First-principles data

formula  space group  functional  computed electronic band gap Eg with SOC included [eV]
Pd3Ag2Au  No. 11  DFT-r2SCAN  0.00
Hf2PdZnGe2  No. 26  DFT-r2SCAN  0.00
ZrRuIrIn  No. 216  DFT-r2SCAN  0.00
WCrIr6  P4/mmm  DFT-r2SCAN  0.00
In12Sn3Bi  No. 123  DFT-r2SCAN  0.00
Sc4Hf2Sn3N3  No. 15  DFT-r2SCAN  0.00
Ta5WMn4  No. 123  DFT-r2SCAN  0.00
BaAg2BiP  No. 129  r2SCAN+rVV10  0.00
TiVPt2  No. 123  DFT-r2SCAN  0.00
Nb3W4Mo4  No. 12  DFT-r2SCAN  0.00
Ba4Au3Br  No. 65  DFT-HSE06  0.00
AgAu7Ga2Sn2  I4/mmm  DFT-r2SCAN  0.00
PbSn3Se4  No. 65  DFT-HSE06  0.00
La8AuZn2  No. 12  DFT-r2SCAN  0.00
GaSnSe3  Cmc21  DFT-HSE06  0.00
SrCuAu4Ga2  No. 166  DFT-r2SCAN  0.00